{"compound": "orthorhombic BeGeN2", "space_group": "Pna21", "system": "T/K = 300", "method": "DFT (r2SCAN)", "lattice thermal conductivity κ_L [W m-1 K-1]": 67, "lattice contribution to thermal conductivity in the isotopically pure limit [W m-1 K-1]": 79, "lattice thermal conductivity at a crystallite size of 100 nm [W m-1 K-1]": 21, "lattice heat diffusivity [mm²/s]": 26, "volumetric specific heat at constant volume [MJ/(m³ K)]": 2.63, "heat-capacity-weighted phonon–phonon linewidth in per cent of frequency": 0.24}
{"compound": "orthorhombic SnAuYS3", "space_group": "Pnma", "system": "T/K = 300", "method": "DFT (r2SCAN)", "lattice thermal conductivity κ_L [W m-1 K-1]": 1.2, "lattice contribution to thermal conductivity in the isotopically pure limit [W m-1 K-1]": 1.2, "lattice thermal conductivity at a crystallite size of 100 nm [W m-1 K-1]": 0.93, "lattice heat diffusivity [mm²/s]": 0.77, "volumetric specific heat at constant volume [MJ/(m³ K)]": 1.60, "heat-capacity-weighted phonon–phonon linewidth in per cent of frequency": 2.6}
{"compound": "orthorhombic Ti2MnSbO8", "space_group": "Cmmm", "system": "T/K = 600", "method": "r2SCAN+U", "κ_L along a [W m-1 K-1]": 4.8, "b-axis lattice thermal conductivity [W m-1 K-1]": 4.3, "LTC along the c-axis [W m-1 K-1]": 6.2}
{"compound": "orthorhombic AlZnON", "space_group": "Pmc21", "system": "T/K = 300", "method": "DFT (r2SCAN)", "lattice thermal conductivity κ_L [W m-1 K-1]": 26, "lattice contribution to thermal conductivity in the isotopically pure limit [W m-1 K-1]": 27, "lattice thermal conductivity at a crystallite size of 100 nm [W m-1 K-1]": 11, "lattice heat diffusivity [mm²/s]": 9.8, "volumetric specific heat at constant volume [MJ/(m³ K)]": 2.63, "heat-capacity-weighted phonon–phonon linewidth in per cent of frequency": 1.0}
{"compound": "tetragonal Na2SnF6 (sodium hexafluorostannate(IV))", "space_group": "P42/mnm", "system": "T/K = 300", "method": "DFT (r2SCAN)", "lattice thermal conductivity κ_L [W m-1 K-1]": 2.0, "lattice contribution to thermal conductivity in the isotopically pure limit [W m-1 K-1]": 2.0, "lattice thermal conductivity at a crystallite size of 100 nm [W m-1 K-1]": 1.7, "lattice heat diffusivity [mm²/s]": 0.82, "volumetric specific heat at constant volume [MJ/(m³ K)]": 2.48, "heat-capacity-weighted phonon–phonon linewidth in per cent of frequency": 5.7}
{"compound": "monoclinic BiCaO2Cl", "space_group": "P21/m", "system": "T/K = 300", "method": "DFT (r2SCAN)", "κ_L along a [W m-1 K-1]": 1.6, "b-axis lattice thermal conductivity [W m-1 K-1]": 5.0, "LTC along the c-axis [W m-1 K-1]": 2.9}
{"compound": "orthorhombic MnMgBaS3", "space_group": "Cmcm", "system": "T/K = 300", "method": "DFT (r2SCAN)", "lattice thermal conductivity κ_L [W m-1 K-1]": 1.6, "lattice contribution to thermal conductivity in the isotopically pure limit [W m-1 K-1]": 1.6, "lattice thermal conductivity at a crystallite size of 100 nm [W m-1 K-1]": 1.3, "lattice heat diffusivity [mm²/s]": 0.95, "volumetric specific heat at constant volume [MJ/(m³ K)]": 1.69, "heat-capacity-weighted phonon–phonon linewidth in per cent of frequency": 4.4}
{"compound": "tetragonal BeCd4Te5", "space_group": "I-4", "system": "T/K = 300", "method": "r2SCAN+rVV10", "lattice thermal conductivity κ_L [W m-1 K-1]": 3.6, "lattice contribution to thermal conductivity in the isotopically pure limit [W m-1 K-1]": 3.7, "lattice thermal conductivity at a crystallite size of 100 nm [W m-1 K-1]": 1.5, "lattice heat diffusivity [mm²/s]": 2.9, "volumetric specific heat at constant volume [MJ/(m³ K)]": 1.24, "heat-capacity-weighted phonon–phonon linewidth in per cent of frequency": 1.4}